PdBr2 (R-3m) by rev-vdW-DF2 -> E$_{f}$ -0.4 eV per atom; vs measured: PdBr2 (P21/c): formation enthalpy = -104.2 kJ/mol (298 K)
Hf3TiNb2N6 (C2/m), (100) surface, 6.7 Å film by RPBE -> E$_{vac}$ − E$_{F}$ 2.0 eV
InGaSSe (R3m), sheet, 4 layers by PBE+D3 (remark: doubtful) -> ionization potential 5.6 eV
ordered Ta$_{0.5}$Nb$_{0.5}$VO$_{5}$ (Amm2, No. 38) by SCAN (remark: doubtful: it includes the strain energy of another functional's geometry) -> alloy formation enthalpy from the Amm2 parent compounds Ta$_{3}$NbO$_{10}$ and V$_{3}$NbO$_{10}$ 10.95 meV per atom
Cd$_{4}$S$_{3}$Se$_{3}$Zn$_{2}$ (P3m1, No. 156) by PBE -> calculated maximum gap around the Fermi energy 0.592 eV, calculated energy of the lowest unoccupied state relative to the highest occupied state 0.592 eV
(010)-oriented AsGaIn$_{2}$P$_{2}$ surface (Cc, No. 9), 6.2 Å film by r2SCAN -> average nearest-neighbor distance ⟨d$_{NN}$⟩ 2.419 Å, film thickness t from the outermost nuclear positions 4.764 Å, minimum atomic pair distance r$_{min}$ 2.318 Å
Fe2VN3 (P3m1), (11-20) surface, 4.5 Å film by PBEsol (remark: doubtful) -> average nearest-neighbor distance ⟨d$_{NN}$⟩ 1.775 Å, film thickness t from the outermost nuclear positions 3.244 Å, minimum atomic pair distance r$_{min}$ 1.711 Å
AsIn$_{3}$P$_{2}$ (Cm, No. 8) by PBEsol -> E$_{f}$ -0.2 eV per atom
Ga4Se3S (P3m1), Ge substituting for Ga (site 1 of 4), 1 in 16 by PBE+D3(BJ) (remark: doubtful) -> energy of substitution 1.6 eV
LiAlF$_{4}$ (lithium tetrafluoroaluminate) (P$\bar{4}$3m, No. 215), (110) slab, 5.9 Å film by vdW-DF-cx -> electron affinity 3.0 eV
(100)-oriented As$_{2}$CaPd$_{2}$ surface (I4/mmm, No. 139), 8.6 Å film by vdW-DF -> E$_{vac}$ − E$_{F}$ 4.0 eV
(11$\bar{2}$0)-oriented Ba$_{2}$S$_{6}$ScTa surface (R$\bar{3}$, No. 148), 14.1 Å film by PBEsol (remark: doubtful: it includes the strain energy of another functional's geometry) -> specific surface energy 0.5 J/m2
Al$_{2}$F$_{9}$Fe (P$\bar{3}$m1, No. 164) by PBE -> Hill-averaged shear modulus G$_{H}$ 61.93 GPa, Young's modulus (Voigt–Reuss–Hill average) 157.5 GPa, second-order elastic constant C$_{11}$ 193.0 GPa, second-order elastic constant C$_{12}$ 61.87 GPa
AlO$_{4}$ScZn (Imma, No. 74), neutral zinc antisite on the scandium site (Zn$_\text{Sc}$), 28-atom cell by LDA -> average outward breathing displacement of the defect's nearest neighbours -0.023 Å, maximum host-atom displacement 0.030 Å
CrGeTe$_{3}$, neutral chromium monovacancy (V$_\text{Cr}$) in a sheet, 30-atom cell by LDA (remark: doubtful: the moment doesn't fit the electron count, so bands are partly filled on this k-mesh) -> total spin moment per cell 13.01 Bohr magnetons, largest local magnetic moment (spin contribution) 2.973 Bohr magnetons
(110)-oriented ordered KBr$_{0.5}$I$_{0.5}$ surface (P4/mmm, No. 123), 14.8 Å film by WC -> ionization potential 5.0 eV
Co (cobalt) (Fm$\bar{3}$m, No. 225) by PBE -> net magnetic moment μ 1.6 μB/atom; vs measured: saturation moment per atom = 1.75 μB (fcc, 0 K)
PtSTe$_{3}$Ti (Pm, No. 6), bismuth-for-tellurium substitution (Bi$_\text{Te}$) (site 2 of 3), 1 in 12 by PBE+D3(BJ) -> energy of substitution 0.2 eV
(11$\bar{2}$0)-oriented ordered Hg$_{0.5}$Zn$_{0.5}$S$_{0.5}$Se$_{0.5}$ surface (P3m1, No. 156), 6.1 Å film by HSE06 -> electron affinity 3.8 eV
ordered BiSbS$_{1.5}$Te$_{1.5}$, titanium-for-antimony substitution (Ti$_\text{Sb}$) (6-fold site) in a sheet, 1 in 4 by PBE -> calculated maximum gap around the Fermi energy 0.876 eV, calculated energy of the lowest unoccupied state relative to the highest occupied state 0.101 eV
(111)-oriented fluorite-type nickel disilicide surface, 9.3 Å film by PBE (remark: doubtful: it includes the strain energy of another functional's geometry) -> specific surface energy 1.0 J/m2
Ga$_{3}$S$_{4}$Sb (I4/mmm, No. 139) by PBEsol -> B$_{0}$ 72 GPa
CGe$_{3}$Si$_{4}$ (Amm2, No. 38), neutral germanium interstitial (Ge$_\text{i}$), 32-atom cell by PBEsol -> D(E) averaged from about 0.4 eV below to about 0.4 eV above E$_{F}$ 0.145 states/eV per atom
K$_{2}$N$_{9}$Na (C2/m, No. 12) by PBEsol -> calculated bandgap energy 4.3 eV
ordered Hf$_{0.5}$Zr$_{0.5}$Se$_{2}$ (C2/m, No. 12), sheet, 2 layers by PBE+D3(BJ) -> ionization potential 5.5 eV
CoCu (P-6m2), (11-20) surface, 5.0 Å film by MEAM (force field) -> specific surface energy 1.7 J/m2
(001)-oriented rock salt hafnium carbide surface, 18.4 Å film by WC -> calculated bandgap energy 0.0 eV
HfTi2N3 (Immm), (001) surface, 18.3 Å film by PBE -> E$_{vac}$ − E$_{F}$ 3.2 eV
SnO (Pmn21), sheet, 1 layer by r2SCAN+rVV10 -> average nearest-neighbor distance ⟨d$_{NN}$⟩ 2.112 Å, distance between the outermost atomic planes 2.642 Å, unit cell dimension a 3.328 Å
Bi$_{2}$InS$_{2}$SbTe$_{4}$, zirconium-for-bismuth substitution (Zr$_\text{Bi}$) (site 2 of 2) in a sheet, 1 in 4 by PET-OMat-S (machine-learned potential) -> energy of substitution -2.3 eV
NaGaO2, sheet by PBE (remark: doubtful) -> ionization potential 1.8 eV
(001)-oriented ordered PtGe$_{0.5}$Si$_{0.5}$ surface (P2$_{1}$/c, No. 14), 11.0 Å film by PBEsol -> specific surface energy 1.5 J/m2